{"formula": "rhombohedral TiWCN", "sg": "R3m, no. 160", "xc": "DFT (PBEsol)", "ΔHf [eV/atom]": -0.8}
{"formula": "TiMnO3F2", "sg": "P21/m", "xc": "PBE+U", "ΔHf [eV/atom]": -2.6}
{"formula": "trigonal Pb3SSe2", "sg": "P-3m1, no. 164", "xc": "DFT (PBEsol)", "ΔHf [eV/atom]": -0.5}
{"formula": "orthorhombic HfNb2TiO8", "sg": "Cmm2, no. 35", "xc": "LAK", "remark": "doubtful: it includes the strain energy of another functional's geometry", "ΔHf [eV/atom]": -3.1}
{"formula": "orthorhombic CsCu2Cl3", "sg": "Cmcm, no. 63", "xc": "rev-vdW-DF2", "ΔHf [eV/atom]": -1.1}
{"formula": "Ag2Cu3", "sg": "R-3m", "xc": "TPSS", "remark": "doubtful: it includes the strain energy of another functional's geometry", "ΔHf [eV/atom]": 0.1}
{"formula": "HfZrO4", "sg": "P21/m", "xc": "r2SCAN meta-GGA", "remark": "doubtful: it includes the strain energy of another functional's geometry", "ΔHf [eV/atom]": -3.8}
{"formula": "PbSi5N8", "sg": "Pm", "xc": "PET-OMAD-S (machine-learned potential)", "ΔHf [eV/atom]": -0.7}
{"formula": "tetragonal Sr2AgTlO4", "sg": "P4/mmm, no. 123", "xc": "MS2", "remark": "doubtful: it includes the strain energy of another functional's geometry", "ΔHf [eV/atom]": -1.5}
{"formula": "orthorhombic NbTiGe2Si2", "sg": "F222, no. 22", "xc": "PW91", "remark": "doubtful: it includes the strain energy of another functional's geometry", "ΔHf [eV/atom]": -0.4}
{"formula": "NaCsNbSe2", "sg": "P3m1", "xc": "DFT (PBE)", "ΔHf [eV/atom]": -0.6}
{"formula": "tetragonal Li2GdCu9", "sg": "P4/mbm, no. 127", "xc": "PBE+U", "ΔHf [eV/atom]": -0.1}